Simulation summary

At the r2SCAN+rVV10 level, the reaction benzotriazole → C6H4N3* + H* (by N-H scission, opening one of the surface's Si-O bonds) on a-SiO2 with a surface OH coverage of 4.1 per nm² (slab cell with a surface area of 1.45 nm²) (remark: one patch of a glass that a learned potential made; the slab has a lower form) shows a Bader partial charge on the reacting Si atom in the transition-state structure of 3.30 e, a Bader partial charge on the reacting O atom in the transition-state structure of -1.55 e and a Bader partial charge on the reacting H atom in the transition-state structure of 0.59 e.
At the r2SCAN+rVV10 level, the reaction CH3* → CH2* + H* (decomposition of an adsorbed fragment; the group's H moves to a surface Si atom that is two bonds from its site) at two neighbouring top atoms (Si-CH3 and bare Si) on otherwise H-covered 4H-SiC(0001) (lateral cell area of 0.98 nm²) shows a q_Bader of the reacting Si atom at the TS of 2.55 e, a q_Bader of the reacting C atom at the TS of -0.85 e and a q_Bader of the reacting H atom at the TS of -0.37 e.
According to r2SCAN+rVV10, the reaction SiMe3(NMe2) → SiMe3* + NMe2* (dissociative adsorption) on adsorbate-free Pd(111) (lateral cell area of 1.05 nm²) (remark: r2SCAN+rVV10's magnetism here may be an artefact) has a q_Bader of the reacting Si atom at the TS of 2.61 e and a q_Bader of the reacting N atom at the TS of -1.03 e.
At the r2SCAN+rVV10 level, the reaction O-[C3H9Si]* + MoO2Cl2 → O-MoOCl2(O[C3H9Si])* at a full inhibitor layer of (dimethylamino)trimethylsilane (bound by SiMe3(NMe2) + H* → SiC3H9* + C2H7N; 2.5 per nm²), less one molecule per cell, on a-Si2N2O with NH2, OH and NH surface densities of 1.7, 3.4 and 3.4 nm⁻² (slab cell with a surface area of 1.18 nm²) (remark: an unconfirmed saddle; one patch of a glass that a learned potential made; the slab has a lower form) shows a Bader partial charge on the reacting Si atom in the transition-state structure of 3.00 e and a Bader partial charge on the reacting Mo atom in the transition-state structure of 2.66 e.
According to r2SCAN+rVV10, the reaction Mo(CO)6 → MoC6O6(NH2)* (in which the surface's Si-N bond parts, with what it took from the surface in brackets) at a full inhibitor layer of methanesulfonic acid (bound by MeSO3H + NH2* → CH3SO3* + NH3; 3.4 per nm²), less one molecule per cell, on amorphous Si3N4 with 4.3 NH2 and 4.3 NH per nm² (1.16 nm² cell) (remark: one patch of a glass that a learned potential made; the slab has a lower form) has a Bader partial charge on the reacting Si atom in the transition-state structure of 3.19 e, a Bader partial charge on the reacting N atom in the transition-state structure of -1.70 e, a Bader partial charge on the reacting C atom in the transition-state structure of 0.95 e and a Bader partial charge on the reacting O atom in the transition-state structure of -1.34 e.
According to r2SCAN+rVV10, the reaction [C2H3O2]* + Hf(NMe2)4 → NMe2* + [C2H3O2]Hf(NMe2)3* (Hf(NMe2)4 = tetrakis(dimethylamido)hafnium) at a full inhibitor layer of acetic acid (bound by AcOH → C2H3O2* + H*; 3.2 per nm²), less one molecule per cell, on bare TiSi2 (C54) (001) (slab cell with a surface area of 1.57 nm²) (remark: an unconfirmed saddle; the slab has a lower form) has a Bader partial charge on the reacting Si atom in the transition-state structure of -0.37 e, a Bader partial charge on the reacting O atom in the transition-state structure of -1.26 e, a Bader partial charge on the reacting Hf atom in the transition-state structure of 2.45 e and a Bader partial charge on the reacting N atom in the transition-state structure of -1.22 e.
According to r2SCAN+rVV10, the reaction O-[C3H9Si]* + MoO2Cl2 → O-MoOCl2(O[C3H9Si])* at a full inhibitor layer of (dimethylamino)trimethylsilane (bound by SiMe3(NMe2) + H* → SiC3H9* + C2H7N; 2.5 per nm²) on a-HfO2 with a surface OH coverage of 6.7 per nm² (slab cell with a surface area of 1.19 nm²) (remark: an unconfirmed saddle; one patch of a glass that a learned potential made) has a Bader partial charge on the reacting Si atom in the transition-state structure of 3.02 e and a Bader partial charge on the reacting Mo atom in the transition-state structure of 2.61 e.